A (22-1) slab of Mo7Hf (C2/m) was studied in DFT (r2SCAN), where its electron work function equals 4.46 eV.